Formula	Theory	Remark	SD across samples of the long-range migration barrier (from the deepest site), charge +1 [eV]
interstitial H in amorphous In-Zn oxide (In:Zn = 2:1)	HISS	a learned potential made the glass; the activation energy is too high, to judge by measurements	0.22